Calculated properties

1. reaction Ru(cymene)(tmm)* + O* → Ru(cymene)* + CH2C(CH2)CH2O* on Ru(0001) precovered with 5.0 O per nm², 1.59 nm² cell, cymene: p-cymene, tmm: trimethylenemethane: harmonic transition-state theory on RPBE//rev-vdW-DF2 (remark: a lower minimum lies just before the saddle; DFT didn't follow the whole path; may be too fast, as any rise to the separated fragments isn't counted) log10(kf/s⁻¹) at 200 °C, per site at unit coverages 12.2, log10(kf/s⁻¹) at 300 °C, per site at unit coverages 12.4, log10(kf/s⁻¹) at 400 °C, per site at unit coverages 12.5
2. SiF₃* → SiF₂* + F* on Rh(100): harmonic transition-state theory on rev-vdW-DF2 (remark: this method missed its lab check on barriers) decadic logarithm of the forward rate coefficient in s⁻¹ at 200 °C 0.6, decadic logarithm of the forward rate coefficient in s⁻¹ at 300 °C 2.7, decadic logarithm of the forward rate coefficient in s⁻¹ at 400 °C 4.2, log10 of the reverse rate coefficient in s⁻¹ per surface site at 300 °C, for unit coverages of the reacting species 8.6
3. reaction Ir(CH2CHCHCH2)(Cp)* + O* → Ir(cyclo[CCHCHCHCH])(CH2CHCHCH2)* + OH* on Ir(100): harmonic transition-state theory on r2SCAN+rVV10//rev-vdW-DF2 (remark: the same calculation in rev-vdW-DF2 missed its lab check on barriers) log10(kf/s⁻¹) at 200 °C, per site at unit coverages 12.1, log10(kf/s⁻¹) at 300 °C, per site at unit coverages 12.1, log10(kf/s⁻¹) at 400 °C, per site at unit coverages 12.1